Computed values

* gas-phase dissociation WOF4(OMe2) → WOF4 + Me2O: r2SCAN-D4//ωB97X-D3(BJ) (remark: not checked against measurements) energy required to break the bond at T = 0 K 0.88 eV
* gas-phase dissociation InHEt2 → InHEt + C2H5: r2SCAN-D4//ωB97X-D3(BJ) (remark: not checked against measurements) energy required to break the bond at T = 0 K 2.16 eV